Within WC, Cu9In2Sn (space group P-3m1) is found to have a near-Fermi-level density of states (DOS, window half-width ≈ 0.4 eV) of 0.276 states/eV per atom.

HfO₈Ti₂Zr (space group Cm, No. 8) (uniaxial strain ε = -1% along [010]) was studied in PBEsol+U, where its computed energy band gap equals 3.72 eV.

WRe3Se2Te6 (space group P3m1) was studied in rev-vdW-DF2, where its near-Fermi-level density of states (DOS, window half-width ≈ 0.4 eV) equals 0.654 states/eV per atom and its spin polarization near EF equals 6.01 %.

Cu₂GaInO₄ (space group P3̄m1, No. 164) (-2% (101̄0) biaxial strain) was studied in PBE, where its electron band mass equals 0.48 m_e.

CoIrNiSi₆ (space group Imm2, No. 44) was studied in SevenNet-l3i5 (machine-learned potential), where its K0 equals 154 GPa.

Within PBE+D3(BJ), SnSSe (space group R3m) is found to have a V/N of 22.9 Å^3/atom.

Ca₂O₆TiZr (space group Pmm2, No. 25) was studied in SevenNet-l3i5 (machine-learned potential) (remark: doubtful: it relaxed to a cell whose proportions differ from the given one's by over 8%), where its formation enthalpy equals -3.11 eV per atom.

Within PBE, Ba₂O₆SnZr (space group P4/mmm, No. 123) (with the lattice vectors of Pb₂ZrSnO₆) is found to have a K0 of 171 GPa.

Within PET-OMAD-S (machine-learned potential), As₂Ga₄NP (space group I4̄, No. 82) (+2% (001) biaxial strain) is found to have a V/N of 18.9 Å^3/atom.

K₃Nb₂O₉Ta (space group P4mm, No. 99) was studied in HSE06@PBE, where its computed energy band gap equals 3.44 eV.

ordered Mg₀.₅Zn₀.₅O (space group Cm, No. 8) (+1% (010) biaxial strain) was studied in HSE06@PBE, where its computed energy band gap equals 3.51 eV. In the lab, Mg0.5Zn0.5O (alloy) shows a band gap of 4.5 eV (film).

ordered Ge₀.₅Si₀.₅O₂ (space group P6₃mc, No. 186) was studied in r2SCAN, where its V/N equals 18.7 Å^3/atom.

Rb3Sr (space group Pm-3m) was studied in LDA, where its V/N equals 68.1 Å^3/atom.

Within r2SCAN, CN₇Nb₈ (space group C2/m, No. 12) (uniaxial strain ε = +0.5% along [100]) is found to have a lattice parameter a of 10.39 Å, a length of lattice vector b of 5.962 Å, a c-axis lattice parameter of 7.596 Å, a D_calc of 8.253 g/cc, a mean nearest-neighbour distance of 2.205 Å and a shortest Nb–neighbor distance in the first coordination shell of 2.201 Å.

BiGeSb₃Te₇ (space group P3m1, No. 156) ((0001) in-plane biaxial strain of -3.6%, no out-of-plane cell relaxation) was studied in rev-vdW-DF2, where its mean nearest-neighbour distance equals 2.992 Å, its shortest Ge–neighbor distance in the first coordination shell equals 2.935 Å and its d_max from Ge to its first coordination shell equals 2.937 Å.

CHf₆N₅ (space group C2/m, No. 12) was studied in optB88-vdW (remark: doubtful: it includes the strain energy of another functional's geometry), where its formation enthalpy equals -1.99 eV per atom.